{"compound": "titanium(IV) oxide-B(100) slab", "system": "5.8 Å thin film", "method": "DFT (LDA)", "ionization potential (IP) [eV]": 8.27, "experimental value": "TiO2 (phase not stated): ionisation energy 7.3 eV"}